Computed values

r2SCAN+rVV10 shifted to the HSE06 gap gives C₁₆H₂₆Cl₄N₂O₈Pt in P-1, triclinic a lowest photon energy with direct absorption coefficient α_dir ≥ 1 μm⁻¹ of 3.93 eV, a calculated absorption onset relative to the band gap of 0.22 eV, a lowest photon energy with direct absorption coefficient α_dir ≥ 10 μm⁻¹ of 4.38 eV, an α at 589 nm (direct transitions only) of 0.00 per μm and an ideal solar cell efficiency for a 0.5 μm thick absorber with direct absorption only of 0.1 %.
r2SCAN+rVV10 predicts that NPtSbSr₂ in P4/mmm, tetragonal has a magnitude of the Sb quadrupole coupling constant of 433 MHz, a highest pure quadrupole resonance frequency of antimony of 130 MHz, a Vzz at the N nucleus of -2.48 ×10²¹ V/m², an asymmetry parameter η of the N EFG tensor of 0.00, a magnitude of the N quadrupole coupling constant of 1.23 MHz and a highest pure quadrupole resonance frequency of nitrogen of 0.919 MHz.
r2SCAN+rVV10 predicts that GaBi in P4/nmm has a B0 of 32 GPa.
r2SCAN gives Cu2Au in Pnma a volume per atom of 13.6 A^3/atom.
r2SCAN+rVV10 gives nickel dithiocyanate in C2/m, monoclinic an in-plane me* of 2.5 m_0, a DOS effective mass md* of the conduction band of 9.8 m_0, an effective conduction band density of states (300 K) of 7.8e+20 cm⁻³, an energy distance to the next-lowest conduction band with the same spin orientation of 0.48 eV, an effective mass (holes) of 1.1 m_0 and a hole effective mass parallel to the layers of 0.76 m_0.
r2SCAN predicts that CrV3S6 in P6322 has a Cr 3d contribution to N(EF) in states per eV per Cr atom of 0.088, a V 3d contribution to N(EF) in states per eV per V atom of 0.18 and a S 3p contribution to N(EF) in states per eV per S atom of 0.020.
r2SCAN+rVV10 shifted to the HSE06 gap predicts that Cs2TaSeCl5 in I4mm has a lowest photon energy with direct absorption coefficient α_dir ≥ 1 μm⁻¹ of 3.42 eV, a calculated absorption onset relative to the band gap of 0.53 eV, a lowest photon energy with direct absorption coefficient α_dir ≥ 10 μm⁻¹ of 3.47 eV, an α at 589 nm (direct transitions only) of 0.00 per μm and an ideal solar cell efficiency for a 0.5 μm thick absorber with direct absorption only of 2.2 %.
r2SCAN gives Hf₂PdSi₂ in C2/m, monoclinic a ΔHf of -0.89 eV atom⁻¹.
r2SCAN+rVV10 shifted to the HSE06 gap predicts that Br₆HU in P-1, triclinic has a 589 nm refractive index along an indicatrix axis inclined at 25° to a of 1.96, a n (λ = 589 nm, E at 26° to c) of 2.11 and a refractive index at 589 nm in a direction 50° from the b axis of 2.25.
r2SCAN gives PTc₃ in I-42m, tetragonal a ΔHf of -0.38 eV atom⁻¹.
r2SCAN gives BaIr₂Sn₄ in Pnma, orthorhombic a 5p-projected electron count per Ba site in the occupied bands of 5.9, an occupied Ba 5p band center relative to the Fermi level of -13.32 eV, a 5d-projected electron count per Ir site in the occupied bands of 8.2, an occupied Ir 5d band center relative to the Fermi level of -2.45 eV, a 5s-projected electron count per Sn site in the occupied bands of 1.5 and an occupied Sn 5s band center relative to the Fermi level of -7.32 eV.
r2SCAN+U predicts that CuZn2WO6 in P21/c has a magnitude of the Zn quadrupole coupling constant of 11.9 MHz, a highest pure quadrupole resonance frequency of zinc of 3.30 MHz, a Vzz at the W nucleus of 16.7 ×10²¹ V/m² and an asymmetry parameter η of the W EFG tensor of 0.27.
r2SCAN gives YSc4Rh5 in P4/mmm an Y 4d contribution to N(EF) in states per eV per Y atom of 0.30, a Sc 3d contribution to N(EF) in states per eV per Sc atom of 0.23 and a Rh 4d contribution to N(EF) in states per eV per Rh atom of 0.27.
r2SCAN+U gives MnUF₆·3H₂O in C2/c, monoclinic an elastic stiffness C11 of 93.8 GPa, an elastic stiffness C12 of 35.0 GPa, an elastic stiffness C13 of 43.7 GPa, an elastic stiffness C22 of 54.4 GPa, an elastic stiffness C23 of 36.4 GPa and an elastic stiffness C33 of 114 GPa.
r2SCAN gives MgNi2P2 in I4/mmm an elastic stiffness C11 of 229 GPa, an elastic stiffness C12 of 72.8 GPa, an elastic stiffness C13 of 112 GPa, an elastic stiffness C33 of 270 GPa, an elastic stiffness C44 of 42.3 GPa and an elastic stiffness C66 of 22.4 GPa.
r2SCAN predicts that Ta5Nb4Mo in P4/mmm has a lightness (L*) of 75, an a* of 4, a b* coordinate in CIELAB colour space of -2 and a chroma (C*ab) of 4.
r2SCAN+U predicts that CrEuF₆ in Fm-3m, cubic has a NN Cr–F separation of 1.90 angstrom and a NN Eu–F separation of 2.23 angstrom.
r2SCAN gives BiCuMg in P6₃mc, hexagonal a magnitude of the Cu quadrupole coupling constant of 1.94 MHz, a highest pure quadrupole resonance frequency of copper of 0.971 MHz, a Vzz at the Bi nucleus of 12.7 ×10²¹ V/m², an asymmetry parameter η of the Bi EFG tensor of 0.00, a magnitude of the Bi quadrupole coupling constant of 130 MHz and a highest pure quadrupole resonance frequency of bismuth of 21.7 MHz.
r2SCAN gives HfIrMoNb in F-43m, cubic a density of states at the Fermi level of 0.26 per eV per atom.
r2SCAN predicts that Cu₃Ga₂Y₂ in C2/m, monoclinic has a volume per atom of 17.8 A^3/atom.
r2SCAN gives C₃Ta₄ in R3m, rhombohedral a 450 nm reflectance of 48 %, a 550 nm reflectance of 53 %, a 633 nm reflectance of 59 % and a 650 nm reflectance of 59 %.
r2SCAN gives ScPd4Ag in C2/m an elastic shear modulus of 50.6 GPa, an elastic modulus of 136 GPa, a Poisson ratio (ν) of 0.35, a mass per unit volume of 10.1 g/cm3, an incompressibility K of 150 GPa and an AU of 1.1.
r2SCAN+U predicts that Co₅O₈Sb in C2/c, monoclinic has an elastic shear modulus of 61.7 GPa, an elastic modulus of 165 GPa, a Poisson ratio (ν) of 0.33, a mass per unit volume of 5.81 g/cm3, an incompressibility K of 165 GPa and an AU of 0.65.
r2SCAN+rVV10 gives NbHBr6 in P-1 an average atomic basin volume of niobium from Bader analysis of 12.2 Å3, an average atomic basin volume of hydrogen from Bader analysis of 3.5 Å3 and an average atomic basin volume of bromine from Bader analysis of 34.8 Å3.
r2SCAN+rVV10 gives Br₉Cs₃Mg₂Pu in P-3m1, trigonal a volume per atom of 33.5 A^3/atom.
r2SCAN predicts that Ag₇Al₃ in Pmm2, orthorhombic has a 450 nm reflectance of 80 %, a 550 nm reflectance of 79 %, a 633 nm reflectance of 80 % and a 650 nm reflectance of 79 %.
r2SCAN gives Y5Sc4Pd4 in I4/m (remark: metallic, and in good metals electrons carry most of the heat) a ratio of bulk to shear moduli (K/G) of 3.45, a compressional wave velocity of 4.08 km/s, a transverse sound velocity of 1.87 km/s, a mean sound speed of 2.11 km/s, a θD of 217 K and a minimum phonon thermal conductivity of 0.52 W/m·K.
r2SCAN gives AmGeO₈P₂ in C2/m, monoclinic a volume per atom of 12.4 A^3/atom.
r2SCAN gives α-Li₄O₈P₂Zn an elastic stiffness C44 of 36.9 GPa, an elastic stiffness C55 of 35.3 GPa, an elastic stiffness C66 of 39.0 GPa, an elastic stiffness C15 of 8.2 GPa, an elastic stiffness C25 of -9.3 GPa and an elastic stiffness C35 of -0.2 GPa.
r2SCAN+rVV10 gives Sb₃Y₂Zr in I4/mmm, tetragonal an ε″ (interband, 3 eV) of 12 and an ε″ (interband, 5 eV) of 9.0.
r2SCAN gives CuMg₁₁Y in C2/m, monoclinic a B0 of 45 GPa.
r2SCAN gives Zr6InAl in P4/mmm a 4d-projected electron count per Zr site in the occupied bands of 3.1, an occupied Zr 4d band center relative to the Fermi level of -1.47 eV, a 5s-projected electron count per In site in the occupied bands of 1.1, an occupied In 5s band center relative to the Fermi level of -6.32 eV, a 5p-projected electron count per In site in the occupied bands of 2.5 and an occupied In 5p band center relative to the Fermi level of -2.34 eV.